Ta in place of Hf paired with N in place of O at the 180° domain wall on (010) in polar orthorhombic (Pca21) Hf0.5Zr0.5O2, for a complex in the 0 charge state at (0, 0, 0) and (0.25, -0.25, -0.25) of the nonpolar parent cell, one per 53 Å² of wall, 3-fold oxygen site, cation layers alternating along c, tetragonal distortion inverted, polar layers in registry, Pbca-like wall advancing as O moves through the cation plane; LDA on r2SCAN+rVV10 geometries (remark: not checked against measurements); activation energy of the single wall step that crosses the defect, taken in the easier direction 0.749 eV; Ea for the wall step through the defect, harder direction 1.018 eV; overall activation energy for the domain wall to cross the defect, easier direction 0.772 eV; overall DW propagation barrier across the defect site (harder direction) 1.096 eV; DW migration barrier, defect-free, same wall area 0.766 eV
amorphous multicomponent oxide with In, Ga and Zn cations in a mole ratio of 1:3:2, Zn atom (bonded to 4 O at 1.92 to 2.08 Å), melt-quench model no. 2, without defects; r²SCAN (remark: such values missed their lab check; a learned potential made the glass); ⁶⁷Zn NQCC (C_Q) 23.1 MHz; asymmetry parameter η of the electric field gradient tensor 0.14
NH₂NH* dissociation to NH₂* + NH* on β-Mo₂N(001) (Mo/N termination); r2SCAN+rVV10//rev-vdW-DF2 (remark: not checked against measurements); reaction energy at infinite separation of the adsorbed species -1.85 eV
amorphous multicomponent oxide with In, Ga and Zn cations in a mole ratio of 2:1:1, O atom (neighbours Zn at 1.89 Å (which has 4 O), Zn at 1.96 Å (4 O), In at 2.09 Å (5 O), Zn at 2.19 Å (5 O); 2.5 Å from the defect) at an O vacancy (charge +2; the missing O was bonded to 3 In and 1 Zn; nearest metals In at 2.1 Å, In at 2.4 Å, Zn at 2.5 Å, In at 2.8 Å and Zn at 3.1 Å); LAK on r2SCAN geometries (remark: such values missed their lab check; a learned potential made the glass; includes a lasting rearrangement of the glass); ¹⁷O quadrupolar coupling constant C_Q 2.61 MHz; asymmetry parameter η of the electric field gradient tensor 0.64
V_O in amorphous In-Zn-O (In:Zn = 1:5 at. ratio), 150-atom model no. 4, EF = E_CBM, chemical potential from ½O₂; HISS (remark: a learned potential made the glass; not checked against measurements; the highest saddle's energy is only estimated); E_form,min + E_mig (long-range), charge +2 3.84 eV
clean m-HfO₂(001), surface Hf atom (bonded to 5 O, and to Cl of the adsorbate; 0.9 Å below the adsorbate-free surface's top heavy atom; one of 2 alike) beside reacted TiCl4 (split into Cl3Ti (on Hf and O) and Cl (on Hf)), areal coverage of 0.95 per square nanometer; HSE06 ΔSCF on r2SCAN+rVV10 geometries (remark: its lab check passed, but had no case like this; the surface is metastable, as it has a lower form; its calibration, in a metal, may not carry over; other products may be lower; less sure for a transition metal in a compound); Hf 4f7/2 binding energy (referenced to the vacuum level of the adsorbate-free surface, calibrated to one measured line) 21.96 eV
gaseous MoPhF5, name: pentafluoro(phenyl)molybdenum; ωB97X-D3(BJ); θ_max(F–Mo–F) 158 °
N occupying the oxygen site in a-In₂O₃, mean over 3 sites with 3 In around the replaced O; HSE06 (remark: a learned potential made the glass; not checked against measurements, and a related check on crystals missed; the sites that gave a value needn't be typical); ΔE for filling V_O with ½N₂ (q = 0 → -1, EF = E_CBM, negative if favorable) 1.48 eV; ΔE for filling V_O with ½N₂ (q = +2 → -1, EF = E_CBM, negative if favorable) 2.50 eV
gas-phase ion-pair formation e⁻ + RhCp(N2) → Rh(N2)⁺ + Cp⁻ + e⁻; ωB97M-V//ωB97X-D3(BJ) (remark: not checked against measurements; far from the other functionals; a ground state's spin is unsure); thermochemical onset at 0 K 8.39 eV
C_3≡Si• defect near the interface of SiO₂ on the polar faces of 4H-SiC, 0.8 Å into the 4H-SiC from interface 1, the Si face, (0001), of 4H-SiC against SiO2, total charge 0, reaction: Si-H + NH3 → Si-NH2 + H2; HISS (remark: one path at one site in one model; the bonds that change differ from those named; more than one step, with one saddle converged; not checked against measurements); energy barrier from the initial state to the transition state 1.87 eV; barrier height for the reverse reaction 1.63 eV
amorphous multicomponent oxide with In, Ga and Zn cations in a mole ratio of 5:1:3, O atom (bonded to 1 In, 1 Ga and 2 Zn; 2.89 Å from the defect) at an O vacancy (charge 0; the missing O was bonded to 2 In and 2 Zn; nearest metals Zn at 1.7 Å, Zn at 1.8 Å, In at 2.4 Å, In at 2.7 Å and Zn at 2.7 Å); r²SCAN (remark: not checked against measurements; a learned potential made the glass; with the core hole its sign may differ); ΔEB(O 1s, initial state) with respect to the pristine-film O average 0.36 eV; O 1s binding energy shift in the initial-state approximation, relative to the same atom without the defect 0.11 eV
B1 MgO, fluorine replacing oxygen (F_O), +1 charge state, 1 × 10²⁰ defects per cm³, excluding phonon scattering by free carriers; r2SCAN + T-matrix and Boltzmann transport (remark: this method missed its lab check on dopants that give free carriers; the defect's scattering is probably a little low); lattice thermal conductivity at room temperature with defect scattering from force-constant changes only 49.4 W/(m·K)
first intermediate in the aqueous cleavage of the Si-N bond of SiF3-NHSiH3 (a cluster model of silicon nitride) by F⁻ with NH4⁺, 3 further explicit waters, etchant at 1 mol/L, its parts already together, associative path; at this point: adduct; B3LYP-D4/C-PCM; length of the Si–N bond to the leaving group 1.723 angstrom
B-substituted polar orthorhombic Hf₀.₅Zr₀.₅O₂ with B on 12.5% of cation sites and 3.12% of the O sites vacant to compensate it, no applied stress, one quasirandom Hf₁₄Zr₁₄B₄O₆₂ supercell, single-domain homogeneous reversal, Pbcm-mediated, O crossing from one side of the cation planes to the other; r2SCAN+rVV10 (remark: not checked against measurements); ferroelectric switching barrier 221.3 meV per formula unit; reaction energy of polarization switching, E_final − E_initial, without dopant rearrangement -7.4 meV per formula unit; half the switched polarization along c 79.1 μC/cm²
α-cristobalite SiO₂(101) (4.9 single silanols/nm²), ordered monolayer of the silanetriol C11H26O4Si (O-H* + R-Si(OH)3 → O-Si(OH)2R* + H2O, R = 11-hydroxyundecyl), 1-molecule cell, 2.45 molecules/nm²; optB88-vdW on rev-vdW-DF2 geometries (remark: this kind of calculation missed its lab check; such changes were mostly too negative; the silanes aren't cross-linked); work function shift ΔΦ on coating (vacuum-level step, excluding band bending) -0.63 eV
bare Ru(0001) slab, reaction Ru(EtCp)2 → C14H17Ru* + H* (by C-H scission; Ru(EtCp)2 = bis(ethylcyclopentadienyl)ruthenium) at a full inhibitor layer of thiophene (bound by thiophene → C4H4S*; 2.5 per nm²), less one molecule per cell,, slab cell with a surface area of 1.57 nm²; r2SCAN+rVV10 (remark: an unconfirmed saddle); d(C–H) of the reacting pair at the TS 1.64 angstrom; d(H–Ru) of the reacting pair at the TS 1.75 angstrom; d(C–Ru) of the reacting pair at the TS 2.17 angstrom
wurtzite AlN, carbon–germanium defect pair (C_N–Ge_Al), ground-state configuration in each charge state; DD-r2SCAN (remark: not checked against measurements); lowest principal elastic dipole moment at charge 0 (positive sign: defect expands the lattice) 5.1 eV; intermediate eigenvalue of the elastic dipole tensor in charge state 0 (positive for lattice expansion) 5.4 eV; elastic dipole tensor, max. principal value (q = 0, > 0 for expansion) 6.1 eV
reaction AlH(EtCp)* → Al(EtCp)* + H* on Al/Co-terminated CoAl(110); optB88-vdW//rev-vdW-DF2 (remark: this method puts whole depositions too far uphill); reaction energy at infinite separation of the adsorbed species -0.77 eV
amorphous oxide of In and Ga in the atomic ratio 1:1, O atom (bonded to 3 Ga; 2.82 Å from the defect) at interstitial H (charge -1; as a hydroxyl; nearest metals Ga at 2.4 Å, Ga at 2.4 Å, Ga at 2.6 Å, In at 2.9 Å and In at 3.1 Å); r²SCAN (remark: such values missed their lab check; a learned potential made the glass; it may ionize in a larger cell; metals trap two of the electrons, and in HSE06 such forms are almost never as stable as charge +1; includes a lasting rearrangement of the glass); ¹⁷O quadrupolar coupling constant C_Q 4.90 MHz; asymmetry parameter η of the electric field gradient tensor 0.58
NH₂ on a clean germanium (100) surface, p(2×2) reconstruction with asymmetric (buckled) dimers, molecularly adsorbed at 0.78 per nm²; HSE06-D3//r2SCAN+rVV10 (remark: the same calculation in r2SCAN+rVV10 missed its lab check); adsorption energy (negative if bound) -2.75 eV
formation of CoH(CH₂CHCH₂)(SiH₃)(CO)₂ from Co(CH₂CHCH₂)(CO)₂ and SiH₄ by gas-phase oxidative addition; CCSD(T)//ωB97X-D3(BJ) (remark: the same calculation in ωB97M-V missed its lab check on transition metals' reaction enthalpies; a large T1 diagnostic; the bond is only partly broken in the product); 298 K reaction enthalpy -41.7 kJ/mol
amorphous oxide of In and Zn in the atomic ratio 1:1, In atom (neighbours O at 2.08, 2.12, 2.12, 2.13 and 2.25 Å; nearest metal In at 3.20 Å; 4.37 Å from the defect) at an O vacancy (charge +1; the missing O was bonded to 3 In; nearest metals In at 2.2 Å, In at 2.2 Å, In at 2.4 Å, Zn at 3.2 Å and Zn at 3.4 Å); HSE06 on r2SCAN geometries (remark: not checked against measurements; a learned potential made the glass; it may ionize in a larger cell; this method's Ga and In couplings were 30 to 70% too small in two measured radicals; the isotropic part lacks core polarization; this form is never the stable one in HSE06); ¹¹⁵In Fermi contact hyperfine coupling 105 MHz; ¹¹⁵In HFCC (smallest-magnitude principal component) 101 MHz; ¹¹⁵In hyperfine coupling tensor principal component (intermediate in magnitude) 102 MHz; ¹¹⁵In HFCC (largest-magnitude principal component) 111 MHz
bare Cu(110) slab, reaction H2 → H* + H*, slab cell with a surface area of 1.08 nm²; rev-vdW-DF2//r2SCAN+rVV10 (remark: r2SCAN+rVV10 missed its lab check on barriers); transition-state energy relative to the adsorbed state 0.52 eV; ΔETS (vs. separated reactants) 0.49 eV
C in place of one Ta atom 4.6 Å below the Ta(110) surface, C relaxes off the site; r2SCAN+rVV10 on rescaled rev-vdW-DF2 geometries (remark: the same calculation in rev-vdW-DF2 missed its lab check on pure metals); ΔE_sub for C replacing Ta, with μ(C) = E(CH₄, gas) − 2 E(H₂, gas) and μ(Ta) = E(solid Ta) per atom 3.13 eV